{"formula": "HfSnSe4", "sg": "P-4m2, #115", "case": "pressurized to 1 GPa", "xc": "PBE", "density of states within about 0.2 eV of the Fermi level [states/eV per atom]": 0.208}
{"formula": "C15 ScAl2", "sg": "Fd-3m", "xc": "PBEsol", "volume [Å³/atom]": 18}
{"formula": "Ge5Si", "sg": "P-3m1", "xc": "GFN1-xTB (tight binding)", "shear modulus (Hill average) [GPa]": 36.10, "Young's modulus (Hill average) [GPa]": 92.49, "elastic constant C11 [GPa]": 122.8, "elastic constant C12 [GPa]": 47.81, "elastic constant C13 [GPa]": 40.92, "elastic constant C33 [GPa]": 128.6}
{"formula": "α-silicon nitride", "case": "uniaxial strain ε = -1% along [11-20]", "xc": "PBEsol", "remark": "doubtful", "hole mass (harmonic mean over directions) [m_e]": 1.384}
{"formula": "HfCoGa5", "sg": "P4/mmm, #123", "xc": "WC", "theoretical band gap [eV]": 0.0}
{"formula": "Ca3Zr2SnO9", "sg": "P4/mmm, #123", "case": "pressurized to 3 GPa", "xc": "HSE06@PBE", "theoretical smallest direct gap [eV]": 5.217}
{"formula": "copper gallium disulfide", "sg": "P3m1, #156", "case": "(0001) biaxial strain, ε = -1%", "xc": "PBEsol", "lattice constant a [Å]": 3.689, "lattice constant c [Å]": 6.169, "density [g/cm³]": 4.508, "longest distance from S to its first shell of neighbours [Å]": 2.372, "expt.": "unstrained CuGaS2 (chalcopyrite, I-42d): density 4.35 g/cm³"}
{"formula": "CaMgCl4", "sg": "C2/m", "case": "C2/m order with 67% unlike pairs", "xc": "SevenNet-0 (machine-learned potential)", "remark": "doubtful: it includes the strain energy of another functional's geometry", "energy relative to the P-3m1 order [meV/atom]": -16.41}
{"formula": "In2PAs", "sg": "P3m1", "xc": "PBE", "volume [Å³/atom]": 28}
{"formula": "Bi3SbSe6", "case": "sheet, +1% uniaxial strain in its plane, at right angles to a shortest lattice vector", "xc": "MACE-MPA-0+D3(BJ) (machine-learned potential)", "energy relative to the unstrained cell [meV/atom]": 0.414, "uniaxial stress, positive in tension [N/m]": 0.453}
{"formula": "O3-NaScO2", "case": "uniaxial strain ε = +2.4% along [0001]", "xc": "PET-MAD-S 1.6+D3(BJ) (machine-learned potential)", "energy relative to the unstrained cell [meV/atom]": 3.564, "uniaxial stress, positive in tension [GPa]": 4.083}
{"formula": "RuNbN2", "sg": "P4/mmm, #123", "xc": "revTPSS", "density of states within about 0.2 eV of the Fermi level [states/eV per atom]": 0.462, "mean Fermi velocity [10⁵ m/s]": 4.382}
{"formula": "L10 PdAu", "xc": "EAM (force field)", "energy relative to the R-3m order [meV/atom]": -10.60}
{"formula": "ordered Zr0.5Ti0.5SSe", "sg": "P3m1, #156", "case": "(0001) biaxial strain, ε = -2%", "xc": "HSE06", "remark": "doubtful: the gap is so narrow that the bands may be crossed or inverted", "theoretical band gap [eV]": 0.1}
{"formula": "GaVO4", "sg": "Cmmm", "xc": "PBE", "lowest optical phonon at the zone centre (negative if imaginary) [cm⁻¹]": -387.8}
{"formula": "ordered W0.5Mo0.5O3", "sg": "Imma, #74", "case": "+1% (100) biaxial strain, out-of-plane dimension fixed", "xc": "PET-OMAD-S (machine-learned potential)", "energy relative to the unstrained cell [meV/atom]": 3.316, "mean in-plane stress, positive in tension [GPa]": 3.648}